{"compound": "Ag3GeO4", "space_group": "P-43n", "method": "r2SCAN meta-GGA", "shear modulus of elasticity [GPa]": 22, "E-modulus [GPa]": 61}
{"compound": "Hf3CuO", "space_group": "No. 63", "method": "r2SCAN meta-GGA", "shear modulus of elasticity [GPa]": 83, "E-modulus [GPa]": 214}
{"compound": "BaFe2O4", "space_group": "Cmc21", "method": "r2SCAN+U", "shear modulus of elasticity [GPa]": 32, "E-modulus [GPa]": 85}
{"compound": "La2CoAg", "space_group": "No. 11", "method": "r2SCAN+rVV10", "shear modulus of elasticity [GPa]": 16, "E-modulus [GPa]": 43}
{"compound": "Ba2MgSn6", "space_group": "No. 164", "method": "r2SCAN meta-GGA", "shear modulus of elasticity [GPa]": 19, "E-modulus [GPa]": 49}
{"compound": "Ti4Al2CO", "space_group": "No. 51", "method": "r2SCAN meta-GGA", "shear modulus of elasticity [GPa]": 122, "E-modulus [GPa]": 290}
{"compound": "2H-silver ferrite", "method": "r2SCAN+U", "shear modulus of elasticity [GPa]": 41, "E-modulus [GPa]": 112}
{"compound": "PtSiSb", "space_group": "No. 61", "method": "r2SCAN meta-GGA", "shear modulus of elasticity [GPa]": 86, "E-modulus [GPa]": 212}
{"compound": "titanium(III) metaphosphate", "space_group": "No. 9", "method": "r2SCAN meta-GGA", "shear modulus of elasticity [GPa]": 41, "E-modulus [GPa]": 97}
{"compound": "Ru3SnC", "space_group": "Pm-3m", "method": "r2SCAN meta-GGA", "shear modulus of elasticity [GPa]": 146, "E-modulus [GPa]": 370}
{"compound": "LiCuIn2Se4", "space_group": "No. 82", "method": "r2SCAN meta-GGA", "shear modulus of elasticity [GPa]": 19, "E-modulus [GPa]": 50}
{"compound": "CaMnSe2", "space_group": "No. 166", "method": "r2SCAN meta-GGA", "shear modulus of elasticity [GPa]": 34, "E-modulus [GPa]": 86}
{"compound": "Li3Cr2VO6", "space_group": "No. 12", "method": "r2SCAN+U", "shear modulus of elasticity [GPa]": 82, "E-modulus [GPa]": 205}
{"compound": "Ba2Sb", "space_group": "No. 139", "method": "r2SCAN+rVV10", "shear modulus of elasticity [GPa]": 17, "E-modulus [GPa]": 41}
{"compound": "Fe3NiAs4", "space_group": "Pm", "method": "r2SCAN meta-GGA", "shear modulus of elasticity [GPa]": 77, "E-modulus [GPa]": 185}
{"compound": "Ti2O(PO4)2", "space_group": "No. 12", "method": "r2SCAN meta-GGA", "shear modulus of elasticity [GPa]": 57, "E-modulus [GPa]": 142}
{"compound": "Ti2As3Se", "space_group": "No. 99", "method": "r2SCAN meta-GGA", "shear modulus of elasticity [GPa]": 60, "E-modulus [GPa]": 153}
{"compound": "ZrGa2", "space_group": "Cmmm", "method": "r2SCAN meta-GGA", "shear modulus of elasticity [GPa]": 70, "E-modulus [GPa]": 174}
{"compound": "LaRu2Si2", "space_group": "I4/mmm", "method": "r2SCAN meta-GGA", "shear modulus of elasticity [GPa]": 79, "E-modulus [GPa]": 197}
{"compound": "LuCuO2", "space_group": "No. 194", "method": "r2SCAN meta-GGA", "shear modulus of elasticity [GPa]": 39, "E-modulus [GPa]": 108}
{"compound": "ErAgGe", "space_group": "No. 189", "method": "r2SCAN meta-GGA", "shear modulus of elasticity [GPa]": 59, "E-modulus [GPa]": 146}
{"compound": "BiAlSeCl4", "space_group": "No. 82", "method": "r2SCAN+rVV10", "shear modulus of elasticity [GPa]": 8, "E-modulus [GPa]": 21}
{"compound": "Al2GeSe", "space_group": "No. 122", "method": "r2SCAN meta-GGA", "shear modulus of elasticity [GPa]": 36, "E-modulus [GPa]": 90}
{"compound": "Cu3AsSe3S", "space_group": "No. 8", "method": "r2SCAN meta-GGA", "shear modulus of elasticity [GPa]": 28, "E-modulus [GPa]": 75}